Simulation summary

[Co(H$_{2}$O)$_{6}$]2+ cation in aqueous media, octahedral, quartet
functional: B3LYP-D4/C-PCM with no outer waters
length of the shortest Co–OH₂ bond: 2.112 angstrom
longest Co–OH2 bond length: 2.126 angstrom